First-principles data

Calculations on Hf1 Mg1 Sc2 Te6 (space group P-31c, trigonal) with r2SCAN+rVV10 yield a mass density of 5.94 g/cc, an energy above the lowest-energy combination of other phases of 9 meV/atom and a crystal binding energy relative to isolated atoms of 4.41 eV atom⁻¹.

With HSE, we obtain for HfSn2O6 (space group Cmmm) a computed minimum direct band gap of 3.39 eV and a computed Eg^SOC of 3.39 eV.